Simulation summary

With HSE06, we obtain for the Ca–In complex (Ca<sub>Ga</sub>–In<sub>Ga</sub>) in wurtzite gallium mononitride (charge 0, spin 1/2, about C1 symmetry, nucleus: Ga with 4 N at 1.93 to 1.95 Å, 4.66 Å from the atom with the most spin) (remark: the isotropic part lacks core polarization) a smallest-magnitude principal value of the ⁶⁹Ga hyperfine tensor of -2.15 MHz, a gallium-69 hyperfine parameter along the principal axis of second-strongest coupling of -11.4 MHz and a gallium-69 hyperfine parameter along the principal axis of strongest coupling of -11.6 MHz.